compound  space group  functional  remark  result
BaMgBiF  P4/nmm  HSE06 + SOC  -  a-axis electrical conductivity per relaxation time σ/τ of the undoped material at 600 K 0.0010 ×10¹⁸ per Ω m s; a-axis electrical conductivity per relaxation time σ/τ of the undoped material at 900 K 0.032 ×10¹⁸ per Ω m s; undoped electrical conductivity over relaxation time along the c axis at 600 K 0.00015 ×10¹⁸ per Ω m s; undoped electrical conductivity over relaxation time along the c axis at 900 K 0.0052 ×10¹⁸ per Ω m s
Ta2PdSe2S4  C2/m  r2SCAN + SOC  The undoped crystal's own electrons and holes change the coefficient by 10 μV/K or more up to 10²⁰ per cm³ at 300 K, up to 10²⁰ at 600 K and up to 10²¹ at 900 K, and the second set's often at heavier doping and lower temperature too. Those values, of which some even have their sign reversed, hang on the overlap, and on giving electrons and holes the same relaxation time. r2SCAN can close a real gap. HSE06 gives these bands no gap  intrinsic σ/τ at 300 K 70 ×10¹⁸ per Ω m s; intrinsic σ/τ at 600 K 70 ×10¹⁸ per Ω m s; intrinsic σ/τ at 900 K 70 ×10¹⁸ per Ω m s